α-quartz O2Si (P3221, trigonal) by PBE+D3 -> ΔE relative to C2221 -30.47 meV/atom
rutile O2Sn (P42/mnm, tetragonal) by SevenNet-0 (machine-learned potential) -> ΔE relative to C2221 -375.0 meV/atom
alpha-cristobalite GeO2 by DFT-LDA (remark: doubtful: it includes the strain energy of another functional's geometry) -> ΔE relative to C2221 -33.49 meV/atom
O7TaY3 (Cmme, orthorhombic) by r²SCAN (remark: doubtful: it includes the strain energy of another functional's geometry) -> ΔE relative to C2221 272.6 meV/atom
tetragonal BaTiO3 (P4mm) by GGA-PBEsol (remark: doubtful: it includes the strain energy of another functional's geometry) -> ΔE relative to C2221 -6.81 meV/atom
alpha-GaPO4 (P3121) by SCAN (remark: doubtful: it includes the strain energy of another functional's geometry) -> ΔE relative to C2221 -9.49 meV/atom